{"compound": "CaAl3Ge", "space_group": "No. 8", "system": "on the lattice of CaGa3Ge", "method": "DFT (PBEsol)", "average DOS within approximately ±0.2 eV of the Fermi level [states/eV per atom]": 0.299, "ħω_p (directional average) [eV]": 4.654, "direction-averaged ρλ [10⁻¹⁶ Ω m²]": 18.95}